Task: estimate the r²SCAN result for InAsCrO6 in P312 (remark: doubtful: it includes the strain energy of another functional's geometry).
Answer: ΔE_mix vs. P-31m In2CrO6 and P-31m As2CrO6 -49.50 meV/atom